Calculated properties

dissociation step *CH₃N(CH)CHCHNCH₃ → *CH₃NCHCH + *CH₃NCH on the (100) facet of CoSi terminated by both Co and Si
functional: RPBE//rev-vdW-DF2
barrier height from the adsorbed reactant to the transition state: 1.45 eV